| compound | case | method | remark | result |
|---|---|---|---|---|
| adsorbate-free rutile-type SnO2(110) | ordered monolayer of the phosphonic acid C6H6F9O3P (R-PO(OH)2 → RPO3H* + H*, R = 1H,1H,2H,2H-perfluorohexyl, H* on a surface anion) | rev-vdW-DF2 | not checked against measurements; sensitive to the slab's thickness; a small difference, which magnifies errors; at one density or more, protons moved, so the layer isn't quite the equation's product | grafting energy per additional molecule between grafting densities of 1.86 and 2.33 nm⁻² (negative = favourable) -3.6 eV |
| clean (1-102) facet of α-phase Al2O3 | ordered monolayer of the alcohol C8H18O (R-OH → RO* + H*, R = octyl, H* on a surface anion) | optB88-vdW on rev-vdW-DF2 geometries | not checked against measurements; a small difference, which magnifies errors | grafting energy per additional molecule between grafting densities of 2.74 and 4.11 nm⁻² (negative = favourable) -3.0 eV |
| adsorbate-free rutile-type TiO2(110) | ordered monolayer of the alcohol C10H5F17O (R-OH → RO* + H*, R = 1H,1H,2H,2H-perfluorodecyl, H* on a surface anion) | optB88-vdW on rev-vdW-DF2 geometries | not checked against measurements; sensitive to the slab's thickness; a small difference, which magnifies errors | grafting energy per additional molecule between grafting densities of 2.09 and 2.61 nm⁻² (negative = favourable) -1.8 eV |
| bare Co(0001) | ordered monolayer of the phosphonic acid C6H6F9O3P (R-PO(OH)2 → RPO3H* + ½ H2, R = 1H,1H,2H,2H-perfluorohexyl) | optB88-vdW on rev-vdW-DF2 geometries | not checked against measurements; a small difference, which magnifies errors | grafting energy per additional molecule between grafting densities of 2.72 and 3.17 nm⁻² (negative = favourable) -3.9 eV; grafting energy per additional molecule between grafting densities of 3.17 and 3.81 nm⁻² (negative = favourable) -3.2 eV |
| clean rhodium (111) surface | ordered monolayer of the alkyne C10H18 (R-C≡CH → RCC* + ½ H2, R = octyl) | BEEF-vdW on rev-vdW-DF2 geometries | not checked against measurements; a small difference, which magnifies errors | grafting energy per additional molecule between grafting densities of 4.02 and 4.60 nm⁻² (negative = favourable) -1.8 eV; grafting energy per additional molecule between grafting densities of 4.60 and 5.36 nm⁻² (negative = favourable) -2.2 eV |
| pristine (10-10) face of AlN | ordered monolayer of the thiol C6H6S (R-SH → RS* + H*, R = phenyl, H* on a surface anion) | r2SCAN+rVV10 on rev-vdW-DF2 geometries | not checked against measurements; a small difference, which magnifies errors | grafting energy per additional molecule between grafting densities of 2.59 and 3.24 nm⁻² (negative = favourable) -2.7 eV; grafting energy per additional molecule between grafting densities of 3.24 and 4.32 nm⁻² (negative = favourable) -3.0 eV |